Simulation summary

crystal; symmetry; system; theory; remark; result
rhombohedral NaBiO3(0001) covered by monoclinic Ta2O5(100); -; -; r²SCAN+rVV10; -; "interfacial work of separation 0.523 J m⁻²; shortest nearest-neighbor distance across the interface 2.22 Å; interfacial dipole energy 2.23 eV"
rhombohedral perovskite CsGeI3(11-20) covered by face-centered cubic Au(100); -; -; r²SCAN+rVV10; -; "shortest nearest-neighbor distance across the interface 2.53 Å; interfacial dipole energy -0.319 eV"
antifluorite Na2Te(111) covered by cubic CdF2(111); -; -; r²SCAN+rVV10; -; "interfacial work of separation 0.436 J m⁻²; shortest nearest-neighbor distance across the interface 2.20 Å; interfacial dipole energy 0.885 eV"
chalcopyrite AgAlTe2(110) covered by cubic KCl(100); -; -; r²SCAN+rVV10 with HSE06 band edges; -; "valence band offset E_v(KCl) − E_v(AgAlTe2) -2.70 eV; conduction band offset E_c(KCl) − E_c(AgAlTe2) 1.93 eV"
interface of In0.125Ga0.875As0.8125P0.1875 with Al0.5625In0.4375P on GaAs(001); -; -; HSE06+SOC; -; "conduction band offset E_c(Al0.5625In0.4375P) − E_c(In0.125Ga0.875As0.8125P0.1875) 0.123 eV; valence band offset E_v(In0.125Ga0.875As0.8125P0.1875) − E_v(Al0.5625In0.4375P) 0.751 eV; calculated band gap E_g of In0.125Ga0.875As0.8125P0.1875 1.30 eV; calculated band gap E_g of Al0.5625In0.4375P 2.18 eV"
orthorhombic LaRh(001)/monoclinic LaTaO4(100); -; -; r²SCAN+rVV10 with HSE06 band edges; this method failed a lab check: a barrier's change between two metals on one substrate; "n-SBH 0.696 eV; p-SBH 4.30 eV"
Ca2N/single-layer WSSe (Se side down); -; -; r²SCAN+rVV10 with HSE06 band edges; this method failed a lab check: a barrier's change between two contacts, against spectra; "n-SBH 0.415 eV; p-SBH 1.51 eV"
Na2AlSi3ON5; P21; -; DFT-r2SCAN; -; K_0 177 GPa
orthorhombic MoP2(111) covered by body-centered cubic K(110); -; -; r²SCAN+rVV10; -; "interfacial work of separation 1.12 J m⁻²; shortest nearest-neighbor distance across the interface 3.05 Å; contact potential difference (CPD) -2.47 eV"
rhombohedral Bi2Se3(0001) covered by cubic MgTe2(100); -; -; r²SCAN+rVV10 with HSE06 band edges; -; "valence band offset E_v(MgTe2) − E_v(Bi2Se3) 0.287 eV; conduction band offset E_c(MgTe2) − E_c(Bi2Se3) 1.81 eV"
Tl2ZnSnO6; No. 33; non-spin-polarized; DFT-r2SCAN; -; "calculated density 8.59 g/cm3; cohesive energy per atom 3.77 eV atom⁻¹"
interface of Ga0.6875In0.3125As with Ga0.875In0.125As on InP(001); -; -; HSE06+SOC; -; "conduction band offset E_c(Ga0.875In0.125As) − E_c(Ga0.6875In0.3125As) 0.0952 eV; valence band offset E_v(Ga0.6875In0.3125As) − E_v(Ga0.875In0.125As) -0.0679 eV; calculated band gap E_g of Ga0.6875In0.3125As 0.589 eV; calculated band gap E_g of Ga0.875In0.125As 0.616 eV"